Computed values

* Pt3Zn4 [R-3m]: AM05 density of states within about 0.2 eV of the Fermi energy 0.362 states/eV per atom
* Nb2GeSe2 [R-3m], uniaxially strained by -1.2% along [1-100]: rev-vdW-DF2 density of states within about 0.2 eV of the Fermi energy 0.586 states/eV per atom, strain energy per atom 0.883 meV atom⁻¹, tension-positive uniaxial stress -1.098 GPa
* Ta2N [P-31m], uniaxially strained by -2.4% along [1-100]: DFT (LDA) density of states within about 0.2 eV of the Fermi energy 0.360 states/eV per atom
* Mn2Fe3Zn3 [Pmmm]: DFT-r2SCAN density of states within about 0.2 eV of the Fermi energy 0.563 states/eV per atom, spin polarization near the Fermi level -50.48 %, maximum atom-resolved spin moment 3.475 μB
* W3Au [Pm-3n], uniaxially strained by +0.8% along [111]: DFT-r2SCAN (remark: doubtful) density of states within about 0.2 eV of the Fermi energy 0.595 states/eV per atom
* YCuZnIn2 [I4mm], same cell size and shape as YCuZnAl2: DFT-PBEsol density of states within about 0.2 eV of the Fermi energy 0.374 states/eV per atom
* CrSi [P213], uniaxially strained by -4.5% along [110]: LAK density of states within about 0.2 eV of the Fermi energy 0.926 states/eV per atom
* TiTa4Fe5 [P4/mmm]: DFT (LDA) density of states within about 0.2 eV of the Fermi energy 0.861 states/eV per atom, spin polarization near the Fermi level 63.37 %, maximum atom-resolved spin moment 0.996 μB
* HfNi2Al5 [I4/mmm]: DFT-HSE06 density of states within about 0.2 eV of the Fermi energy 0.206 states/eV per atom
* MnFeCo2Pd4 [Pmm2]: DFT-r2SCAN density of states within about 0.2 eV of the Fermi energy 0.593 states/eV per atom, spin polarization near the Fermi level -54.59 %, maximum atom-resolved spin moment 4.001 μB
* Sc4S3 [Cmmm], (001) biaxial strain, ε = -1.5%: DFT-r2SCAN density of states within about 0.2 eV of the Fermi energy 0.481 states/eV per atom, strain energy per atom 5.194 meV atom⁻¹, average in-plane stress (tensile positive) -2.822 GPa
* PtNiCu3Al5 [Cm]: DFT (LDA) density of states within about 0.2 eV of the Fermi energy 0.292 states/eV per atom
* SnWS2Se2 [C2/m]: DFT-r2SCAN density of states within about 0.2 eV of the Fermi energy 0.366 states/eV per atom
* Fe5Pt4Ni [P4/mmm]: DFT-r2SCAN density of states within about 0.2 eV of the Fermi energy 0.657 states/eV per atom, spin polarization near the Fermi level -58.55 %, Hill shear modulus 87.03 GPa, Young's modulus (Voigt–Reuss–Hill average) 230.0 GPa, elastic stiffness constant C11 386.9 GPa, elastic stiffness constant C12 100.6 GPa
* CoPt3Ni4 [Imm2], (100) biaxial strain, ε = +2%: DFT-HSE06 (remark: doubtful: the cells may be in different spin or electronic states, so their differences needn't come from the stated change) density of states within about 0.2 eV of the Fermi energy 0.315 states/eV per atom, spin polarization near the Fermi level -30.49 %, maximum atom-resolved spin moment 2.338 μB
* Sc2Y2GaSb5 [R-3m]: DFT-PBEsol density of states within about 0.2 eV of the Fermi energy 0.508 states/eV per atom